- β-Si$_3$N$_4$(0001) with 6.0 NH$_2$/nm² and 6.0 NH/nm², band of the Si-N stretch of NH2 bonded to Si (mixed with the motion of the slab's own bonds; 2 modes per cell) at the reacting site after the step N-H* + Ru(EtCp)(dmpd) → N-Ru(EtCp)* + Hdmpd (dmpd = 2,4-dimethylpentadienyl), 1.5 nm² cell: DFT (PBEsol) (remark: not checked against measurements; the product may have lower forms; rough, from few k-points) infrared intensity (per cell, summed over both in-plane directions) 180 km/mol
- low-density amorphous structure of InGaZnO$_4$ at 4.75 grams per cubic centimetre, O atom (bonded to 2 In, 1 Ga and 1 Zn; 3.10 Å from the defect) at an O vacancy with one H 4.1 Å away (charge +1; as H on metal; the missing O was bonded to 2 Ga and 1 Zn; the metals nearest to the vacant site are Zn at 2.0 Å, Ga at 2.5 Å, Ga at 3.3 Å, In at 3.6 Å and In at 3.7 Å): HSE06 on r2SCAN geometries (remark: such values missed their lab check; a learned potential made the glass; includes a lasting rearrangement of the glass; the sign means little, as η is near 1) quadrupole coupling C_Q of ¹⁷O 3.48 MHz
- gaseous TeH(NEt2), name: (diethylamido)hydridotellurium: B2GP-PLYP-D3(BJ)//ωB97X-D3(BJ) (remark: not checked against measurements; the ion is at best metastable) adiabatic ionization energy 7.23 eV
- amorphous 2:3:1 indium-gallium-zinc oxide, In atom (bonded to 6 O; to 5 O without the defect; 3.38 Å from the defect) at an O vacancy (charge +2; the missing O was bonded to 2 In, 1 Ga and 1 Zn; nearest metals In at 2.3 Å, In at 2.6 Å, Zn at 2.7 Å, Ga at 2.7 Å and In at 3.4 Å): DFT (r2SCAN) (remark: not checked against measurements; a learned potential made the glass; without the cell's charged background, about 0.2 eV higher per unit of positive charge; with the core hole its sign may differ) initial-state In 1s binding-energy shift (relative to its element's mean in the defect-free film) 0.41 eV, initial-state In 1s binding-energy shift (relative to the same atom without the defect) 0.23 eV